DFT results

According to GGA-PBEsol, Co2YB2 (space group No. 139) has an e-ph-limited resistivity at room temperature, minimised over current direction of 8.10 micro-ohm cm, a ratio of the largest to the smallest principal resistivity of 1.76 and a line resistivity at 8 nm linewidth and 300 K (square cross-section) of 18.3 micro-ohm cm. At the GGA-PBEsol level, antifluorite Rh2P shows an e-ph-limited resistivity at room temperature, minimised over current direction of 3.88 micro-ohm cm, a ratio of the largest to the smallest principal resistivity of 1.00, a ρph(77 K) from Ziman's resistivity formula of 0.50 micro-ohm cm, a temperature coefficient of resistivity (TCR) due to electron-phonon scattering at room temperature of 0.383 % per K, a Drude relaxation time at room temperature of 27.2 fs and a DFT-PBEsol intraband plasma frequency of 6.81 eV. According to GGA-PBEsol, LiPt (space group P63/mmc) has an e-ph-limited resistivity at room temperature, minimised over current direction of 3.31 micro-ohm cm, a ratio of the largest to the smallest principal resistivity of 4.02 and a line resistivity at 8 nm linewidth and 300 K (square cross-section) of 7.6 micro-ohm cm. At the GGA-PBEsol level, Ir4Ba3Ge4 (space group No. 217) shows an e-ph-limited resistivity at room temperature, minimised over current direction of 68.47 micro-ohm cm, a ratio of the largest to the smallest principal resistivity of 1.00, a ρph(77 K) from Ziman's resistivity formula of 13.06 micro-ohm cm, a temperature coefficient of resistivity (TCR) due to electron-phonon scattering at room temperature of 0.35 % per K, a Drude relaxation time at room temperature of 8.1 fs and a DFT-PBEsol intraband plasma frequency of 2.98 eV. According to GGA-PBEsol, CoSn-type TlPt has an e-ph-limited resistivity at room temperature, minimised over current direction of 5.19 micro-ohm cm, a ratio of the largest to the smallest principal resistivity of 10.56, a ρph(77 K) from Ziman's resistivity formula of 2.93 micro-ohm cm, a temperature coefficient of resistivity (TCR) due to electron-phonon scattering at room temperature of 0.34 % per K, a Drude relaxation time at room temperature of 13.1 fs and a DFT-PBEsol intraband plasma frequency of 5.35 eV. At the GGA-PBEsol level, CdTh3N (space group No. 221) shows an e-ph-limited resistivity at room temperature, minimised over current direction of 17.33 micro-ohm cm, a ratio of the largest to the smallest principal resistivity of 1.00, a ρph(77 K) from Ziman's resistivity formula of 3.49 micro-ohm cm, a temperature coefficient of resistivity (TCR) due to electron-phonon scattering at room temperature of 0.36 % per K, a Drude relaxation time at room temperature of 9.1 fs and a DFT-PBEsol intraband plasma frequency of 5.56 eV. According to GGA-PBEsol, Lu2GeTe (space group No. 166) has an e-ph-limited resistivity at room temperature, minimised over current direction of 22.85 micro-ohm cm, a ratio of the largest to the smallest principal resistivity of 1.07, a ρph(77 K) from Ziman's resistivity formula of 3.90 micro-ohm cm, a temperature coefficient of resistivity (TCR) due to electron-phonon scattering at room temperature of 0.36 % per K, a Drude relaxation time at room temperature of 30.9 fs and a DFT-PBEsol intraband plasma frequency of 2.60 eV. According to r²SCAN, Cu2SrGe2 (space group No. 139) has an e-ph-limited resistivity at room temperature, minimised over current direction of 7.96 micro-ohm cm, a ratio of the largest to the smallest principal resistivity of 1.74, a ρph(77 K) from Ziman's formula with r2SCAN of 1.93 micro-ohm cm, a phonon-limited (1/ρ)(dρ/dT) at room temperature from r2SCAN of 0.356 % per K, a Drude momentum relaxation time at room temperature calculated with r²SCAN of 12.9 fs and an unscreened plasma frequency ωp from the r²SCAN functional of 5.83 eV. According to GGA-PBEsol, Hf2SiAs3 (space group No. 115) has an e-ph-limited resistivity at room temperature, minimised over current direction of 22.48 micro-ohm cm, a ratio of the largest to the smallest principal resistivity of 4.57, a ρph(77 K) from Ziman's resistivity formula of 4.46 micro-ohm cm, a temperature coefficient of resistivity (TCR) due to electron-phonon scattering at room temperature of 0.37 % per K, a Drude relaxation time at room temperature of 10.7 fs and a DFT-PBEsol intraband plasma frequency of 3.87 eV. According to GGA-PBEsol, RbC3 (space group No. 164) has an e-ph-limited resistivity at room temperature, minimised over current direction of 8.73 micro-ohm cm, a ratio of the largest to the smallest principal resistivity of 34.13 and a line resistivity at 8 nm linewidth and 300 K (square cross-section) of 17.9 micro-ohm cm. At the r²SCAN level, AlB2-type TiB2 (space group P6/mmm) shows an e-ph-limited resistivity at room temperature, minimised over current direction of 6.21 micro-ohm cm, a ratio of the largest to the smallest principal resistivity of 1.28, a ρph(77 K) from Ziman's formula with r2SCAN of 0.18 micro-ohm cm, a phonon-limited (1/ρ)(dρ/dT) at room temperature from r2SCAN of 0.55 % per K, a Drude momentum relaxation time at room temperature calculated with r²SCAN of 51.6 fs and an unscreened plasma frequency ωp from the r²SCAN functional of 3.76 eV. According to GGA-PBEsol, ordered Hf0.5Ti0.5Ru (space group No. 225) has an e-ph-limited resistivity at room temperature, minimised over current direction of 8.52 micro-ohm cm, a ratio of the largest to the smallest principal resistivity of 1.00, a ρph(77 K) from Ziman's resistivity formula of 0.99 micro-ohm cm, a temperature coefficient of resistivity (TCR) due to electron-phonon scattering at room temperature of 0.38 % per K, a Drude relaxation time at room temperature of 58.0 fs and a DFT-PBEsol intraband plasma frequency of 3.15 eV. At the GGA-PBEsol level, AlGaY (space group No. 187) shows an e-ph-limited resistivity at room temperature, minimised over current direction of 25.76 micro-ohm cm, a ratio of the largest to the smallest principal resistivity of 1.00 and a line resistivity at 8 nm linewidth and 300 K (square cross-section) of 34.6 micro-ohm cm. At the r²SCAN level, PtTe (space group No. 166) shows an e-ph-limited resistivity at room temperature, minimised over current direction of 10.80 micro-ohm cm, a ratio of the largest to the smallest principal resistivity of 2.21, a ρph(77 K) from Ziman's formula with r2SCAN of 2.66 micro-ohm cm, a phonon-limited (1/ρ)(dρ/dT) at room temperature from r2SCAN of 0.347 % per K, a Drude momentum relaxation time at room temperature calculated with r²SCAN of 10.8 fs and an unscreened plasma frequency ωp from the r²SCAN functional of 5.87 eV. At the r²SCAN level, Ni2BaGe (space group No. 166) shows an e-ph-limited resistivity at room temperature, minimised over current direction of 13.59 micro-ohm cm, a ratio of the largest to the smallest principal resistivity of 13.33, a ρph(77 K) from Ziman's formula with r2SCAN of 3.64 micro-ohm cm, a phonon-limited (1/ρ)(dρ/dT) at room temperature from r2SCAN of 0.35 % per K, a Drude momentum relaxation time at room temperature calculated with r²SCAN of 10.1 fs and an unscreened plasma frequency ωp from the r²SCAN functional of 4.95 eV. According to GGA-PBEsol, SnZn3Y2 (space group No. 156) has an e-ph-limited resistivity at room temperature, minimised over current direction of 18.39 micro-ohm cm, a ratio of the largest to the smallest principal resistivity of 3.54, a ρph(77 K) from Ziman's resistivity formula of 4.14 micro-ohm cm, a temperature coefficient of resistivity (TCR) due to electron-phonon scattering at room temperature of 0.36 % per K, a Drude relaxation time at room temperature of 32.3 fs and a DFT-PBEsol intraband plasma frequency of 2.50 eV. At the GGA-PBEsol level, PbHgPd3S2 (space group No. 166) shows an e-ph-limited resistivity at room temperature, minimised over current direction of 35.77 micro-ohm cm, a ratio of the largest to the smallest principal resistivity of 1.12, a ρph(77 K) from Ziman's resistivity formula of 7.52 micro-ohm cm, a temperature coefficient of resistivity (TCR) due to electron-phonon scattering at room temperature of 0.35 % per K, a Drude relaxation time at room temperature of 16.1 fs and a DFT-PBEsol intraband plasma frequency of 2.86 eV. According to r²SCAN, Ga2La (space group No. 191) has an e-ph-limited resistivity at room temperature, minimised over current direction of 44.21 micro-ohm cm. At the GGA-PBEsol level, Pd2Li3 (space group No. 166) shows an e-ph-limited resistivity at room temperature, minimised over current direction of 2.58 micro-ohm cm, a ratio of the largest to the smallest principal resistivity of 6.68, a ρph(77 K) from Ziman's resistivity formula of 0.46 micro-ohm cm, a temperature coefficient of resistivity (TCR) due to electron-phonon scattering at room temperature of 0.393 % per K, a Drude relaxation time at room temperature of 38.8 fs and a DFT-PBEsol intraband plasma frequency of 5.91 eV. At the GGA-PBEsol level, SnSc4CN2 (space group No. 156) shows an e-ph-limited resistivity at room temperature, minimised over current direction of 14.07 micro-ohm cm, a ratio of the largest to the smallest principal resistivity of 56.05 and a line resistivity at 8 nm linewidth and 300 K (square cross-section) of 24.9 micro-ohm cm. At the r²SCAN level, Pb2InZnBa (space group No. 107) shows an e-ph-limited resistivity at room temperature, minimised over current direction of 11.58 micro-ohm cm. According to GGA-PBEsol, Pd3Pb2Se2 (space group R-3m) has an e-ph-limited resistivity at room temperature, minimised over current direction of 89.01 micro-ohm cm, a ratio of the largest to the smallest principal resistivity of 1.33, a ρph(77 K) from Ziman's resistivity formula of 23.14 micro-ohm cm, a temperature coefficient of resistivity (TCR) due to electron-phonon scattering at room temperature of 0.34 % per K, a Drude relaxation time at room temperature of 7.5 fs and a DFT-PBEsol intraband plasma frequency of 2.47 eV. According to GGA-PBEsol, GaCaN (space group No. 129) has an e-ph-limited resistivity at room temperature, minimised over current direction of 9.71 micro-ohm cm, a ratio of the largest to the smallest principal resistivity of 6.40, a ρph(77 K) from Ziman's resistivity formula of 2.14 micro-ohm cm, a temperature coefficient of resistivity (TCR) due to electron-phonon scattering at room temperature of 0.38 % per K, a Drude relaxation time at room temperature of 20.8 fs and a DFT-PBEsol intraband plasma frequency of 4.18 eV. According to GGA-PBEsol, Zn2BaGeSi (space group No. 107) has an e-ph-limited resistivity at room temperature, minimised over current direction of 25.07 micro-ohm cm, a ratio of the largest to the smallest principal resistivity of 1.58, a ρph(77 K) from Ziman's resistivity formula of 5.02 micro-ohm cm, a temperature coefficient of resistivity (TCR) due to electron-phonon scattering at room temperature of 0.36 % per K, a Drude relaxation time at room temperature of 12.4 fs and a DFT-PBEsol intraband plasma frequency of 3.71 eV.